DFT results

compound, system, theory, remark, result
the gas-phase reaction Ni(hfac)2 → Ni(hfac) + hfac, hfac: hexafluoroacetylacetonato, a collision-limit estimate on ωB97M-V//PBE0-D3(BJ), not checked against measurements; a ground state's spin is unsure, upper limit of log10 k∞ (k∞ in s⁻¹) at 200 °C -20.7; upper limit of log10 k∞ (k∞ in s⁻¹) at 300 °C -13.4; upper limit of log10 k∞ (k∞ in s⁻¹) at 400 °C -8.3
antiparallel HfSe2 homobilayer with the stacking sequence AbC AcB, "sites lettered from the bottom, anions in capitals, in an applied vertical field D/ε0, positive upward, atoms held fixed", HSE06 on r²SCAN+rVV10 geometries, not checked against measurements, computed E_g at -2 V/nm 0.988 eV; computed E_g at 0 V/nm 1.218 eV; computed E_g at 2 V/nm 1.077 eV
gaseous Mo(CO)4(PMe3), name: tetracarbonyl(trimethylphosphine)molybdenum, binary-encounter-Bethe (BEB) theory on Hartree-Fock orbitals with an ωB97M-V threshold, not checked against measurements; Hartree-Fock's electronic state may differ from DFT's, peak total electron-impact ionisation cross-section 27.9 Å²; electron impact energy at maximum σ_ion 80 eV
a-InGaZnO4 at a low density of 5.24 g/cm³, "O atom (bonded to 2 In and 1 Zn; 3.02 Å from the defect) at an O vacancy holding two H (charge 0; as two H on metals; the missing O was bonded to 2 Ga and 1 Zn; nearest metals Ga at 1.9 Å, Zn at 2.1 Å, Ga at 2.2 Å, In at 3.4 Å and Ga at 3.7 Å)", LAK on r²SCAN geometries, such values missed their lab check; a learned potential made the glass, ¹⁷O C_Q 2.95 MHz
atomic B adsorbed on Mo(321) precovered with 23.4 B per nm², 1.11 nm² cell, RPBE//rev-vdW-DF2, the same calculation in rev-vdW-DF2 missed its lab check on clean surfaces; the layer has a lower arrangement that the search missed, E_form using BH3 gas and H2 gas as references -0.63 eV; weakening of adsorption relative to the clean surface (positive if weaker) 0.48 eV
elementary step CHCHCHC(ads) → CHCHCH(ads) + C(ads) on tetragonal WSi2(112) with Si termination, -, RPBE//rev-vdW-DF2, "the surface itself rearranges; the barrier may be too low, as DFT didn't follow the whole path; a much lower path may exist", forward activation barrier from the adsorbed reactant 1.59 eV
gas-phase reaction W(NEtMe)6 → W(NHMe)(NEtMe)5 + C2H4, -, transition-state theory on r²SCAN-D4//PBE0-D3(BJ), not checked against measurements, log10 of the high-pressure-limit rate constant in s⁻¹ at 200 °C -16.7; log10 of the high-pressure-limit rate constant in s⁻¹ at 300 °C -11.5; log10 of the high-pressure-limit rate constant in s⁻¹ at 400 °C -7.8
a-GaZnO (Ga:Zn = 1:2), "O atom (bonded to 2 Ga and 1 Zn; 3.61 Å from the defect) at an O vacancy (charge +2; the missing O was bonded to 4 Zn; nearest metals Zn at 2.2 Å, Zn at 2.6 Å, Zn at 3.0 Å, Ga at 3.1 Å and Zn at 3.2 Å)", r2SCAN, "not checked against measurements; a learned potential made the glass; without the cell's charged background, about 0.2 eV higher per unit of positive charge; with the core hole its sign may differ", "initial-state chemical shift of the O 1s binding energy from its mean in the defect-free film -0.26 eV; O 1s binding energy shift in the initial-state approximation, relative to the same atom without the defect -0.01 eV"
amorphous Ta2O5 surface with an OH density of 4.7 nm⁻², "reaction O-[C3H9Si]* + Ru(EtCp)2 → O-Ru(EtCp)* + [C3H9Si]EtCp (Ru(EtCp)2 = bis(ethylcyclopentadienyl)ruthenium) at a full inhibitor layer of (dimethylamino)trimethylsilane (bound by SiMe3(NMe2) + H* → SiC3H9* + C2H7N; 3.9 per nm²), less one molecule per cell,, 1.27 nm² cell, gas at 10 Pa", transition-state theory on HSE06-D3(BJ)//r²SCAN+rVV10, "not checked against measurements; a higher saddle may lie on the way; crowded by its periodic images; from a constrained structure, not a true saddle; one patch of a glass that a learned potential made; the slab has a lower form; with estimated vibrations", "lg(k/s⁻¹) for the reaction starting from the adsorbed state, 250 °C -18.7"
reaction Ru(cymene)(chd)* → Ru(cyclo[C(C(CH3)2)CHCHC(CH3)CHCH])(chd)* + H* on Ru(0001), "chd: 1,3-cyclohexadiene, cymene: p-cymene", rev-vdW-DF2, this method missed its lab check, "forward activation barrier from the adsorbed reactant 0.25 eV; E_a,app (from the gas-phase reactant) -1.58 eV"
the gas-phase reaction P(SMe)3 → P(SMe)2 + SMe, -, a collision-limit estimate on PBE0-D3(BJ), not checked against measurements, upper limit of log10 k∞ (k∞ in s⁻¹) at 200 °C -8.7; upper limit of log10 k∞ (k∞ in s⁻¹) at 300 °C -3.9; upper limit of log10 k∞ (k∞ in s⁻¹) at 400 °C -0.5
single germanium vacancy near the boundary between SiO2 and (001) Si0.75Ge0.25 pseudomorphically strained to silicon, "7.7 Å into the Si0.75Ge0.25 from interface 1, at a site bonded to 1 Ge + 3 Si", HSE06, one site in one model; not converged with the cell's size; this method missed its lab check, "ε(-1/-2) − E_VBM, a-SiO2 4.36 eV; trap depth below the conduction band of amorphous SiO2, -1/-2 transition 3.11 eV"